Crystal; Space group; Method; Formation energy from the elements [eV/atom]
monoclinic intermetallic NiIn₄AuSn₄; C2, monoclinic; PBE; -0.10